At the SevenNet-l3i5+D3(BJ) (machine-learned potential) level, Br2H2Hf2OTe (Pm) shows a polycrystalline shear modulus in the Voigt-Reuss-Hill approximation of 19.26 GPa, a Hill Young's modulus EH of 50.85 GPa and a ν_VRH of 0.320.
According to SevenNet-0 (machine-learned potential), Al6CuNi3 (P3m1) has a polycrystalline shear modulus in the Voigt-Reuss-Hill approximation of 38.54 GPa, a Hill Young's modulus EH of 105.3 GPa, an elastic modulus C11 of 179.3 GPa, an elastic modulus C12 of 109.0 GPa, an elastic modulus C13 of 93.77 GPa and an elastic modulus C33 of 225.6 GPa.